{"compound": "zincblende Si0.5Ge0.5", "system": "B_i, an ordered alloy, charge 0, spin 1/2, about Cs symmetry, nucleus: Ge with 4 Si at 2.41 to 2.47 Å, 3.47 Å from the atom with the most spin", "method": "DD-PBE0 on HSE06 geometries", "remark": "this charge is never the stable one; the isotropic part lacks core polarization", "isotropic ⁷³Ge hyperfine coupling a [MHz]": -22.1, "axial ⁷³Ge hyperfine coupling b (A∥ = a + 2b) [MHz]": 0.49}
{"compound": "alpha-Ge", "system": "(Va_Ge–Va_Ge) defect complex, at the measured lattice, charge -3, spin 1/2, about C1 symmetry, nucleus: Ge with 4 Ge at 2.46 to 2.52 Å, 5.63 Å from the atom with the most spin", "method": "DD-PBE0 on HSE06 geometries", "remark": "probably depends on the cell's size; sensitive to the k-mesh; rough, as it's sensitive to the k-mesh; the isotropic part lacks core polarization", "isotropic ⁷³Ge hyperfine coupling a [MHz]": -17.4, "axial ⁷³Ge hyperfine coupling b (A∥ = a + 2b) [MHz]": -1.22}